DFT results

Within DFT (r2SCAN), Pt2 Ta1 V1 (P4/mmm, No. 123) is found to have a d ln M/d ln V of 5.82 and a hydrostatic bulk modulus of 240 GPa.
Within DFT (r2SCAN), Al1 Cr4 S8 (F-43m, No. 216) is found to have a d ln M/d ln V of 0.48 and a hydrostatic bulk modulus of 72.2 GPa.